* La4Zn3Ga (R-3m), (11-20) surface, 5.2 Å film: DFT (r2SCAN) specific surface energy 0.88 J/m2
* Y6Rh5Cu (Cmmm), (010) surface, 14.3 Å film: HISS (remark: doubtful: it includes the strain energy of another functional's geometry) specific surface energy 1.34 J/m2
* Ca4PtAu (C2/c), (001) surface, 8.2 Å film: hybrid DFT (HSE06) (remark: doubtful: it includes the strain energy of another functional's geometry) specific surface energy 0.68 J/m2
* In4P3As (R3m), (11-20) surface, 4.2 Å film: DFT (PBEsol) specific surface energy 0.53 J/m2
* Rh3Ni2CuAl6 (C2/m), (001) surface, 12.4 Å film: DFT (PBEsol) specific surface energy 1.76 J/m2
* Cu3Al4(11-20) slab (R-3m), 7.0 Å slab: EAM (force field) specific surface energy 1.34 J/m2
* UCuSb2(101) slab (P4/nmm), 3.9 Å slab: DFT (LDA) (remark: doubtful: it includes the strain energy of another functional's geometry) specific surface energy 1.24 J/m2
* KInS(001) slab (Cmcm), 15.0 Å slab: r2SCAN+rVV10 specific surface energy 0.30 J/m2
* perovskite NaFeF3(001) slab, 8.1 Å slab: DFT (PBEsol) specific surface energy 0.46 J/m2
* Cu5Ge(100) slab (C2/m), 15.3 Å slab: HSE12s (remark: doubtful: it includes the strain energy of another functional's geometry) specific surface energy 1.24 J/m2
* HC2N3(110) slab (Cmc21), 7.7 Å slab: PET-MAD-S 1.6 (machine-learned potential) specific surface energy 0.37 J/m2
* Cd2HgTe3(100) slab (Pmn21), 9.2 Å slab: GAM (remark: doubtful: it includes the strain energy of another functional's geometry) specific surface energy 0.15 J/m2
* CaLaSe2(001) slab (I41/amd), 8.9 Å slab: DFT (PBEsol) specific surface energy 0.51 J/m2
* Ir5CuAl4(110) slab (P4/mmm), 8.4 Å slab: SevenNet-0 (machine-learned potential) specific surface energy 1.84 J/m2
* Y3Se2(11-20) slab (R-3m), 7.8 Å slab: optPBE-vdW (remark: doubtful: it includes the strain energy of another functional's geometry) specific surface energy 1.04 J/m2
* Ta2W2Mo (R-3m), (0001) surface, 13.7 Å film: DFT (r2SCAN) specific surface energy 3.49 J/m2
* YRh2Sn(100) slab (I4/mmm), 4.5 Å slab: MACE-MPA-0 (machine-learned potential) (remark: doubtful) specific surface energy 0.86 J/m2
* RuAsTe(001) slab (P21/c), 5.9 Å slab: DFT (r2SCAN) specific surface energy 1.02 J/m2
* MoRuGe(11-20) slab (P-6m2), 10.5 Å slab: optPBE-vdW (remark: doubtful: it includes the strain energy of another functional's geometry) specific surface energy 2.20 J/m2
* HgZnS2(11-20) slab (R3m), 4.0 Å slab: DFT (LDA) (remark: doubtful: it includes the strain energy of another functional's geometry) specific surface energy 0.44 J/m2
* BaMnRhP2 (I-4m2), (100) surface, 7.8 Å film: DFT (r2SCAN) (remark: doubtful) specific surface energy 0.82 J/m2
* Ta3W2Mo(010) slab (Cmmm), 20.3 Å slab: EAM (force field) specific surface energy 2.14 J/m2
* Ga3BN2P2 (P3m1), (11-20) surface, 8.3 Å film: r2SCAN+SOC (remark: doubtful: it includes the strain energy of another functional's geometry) specific surface energy 0.46 J/m2
* CoCu5Al4(010) slab (C2/m), 7.9 Å slab: DFT (PBEsol) specific surface energy 1.57 J/m2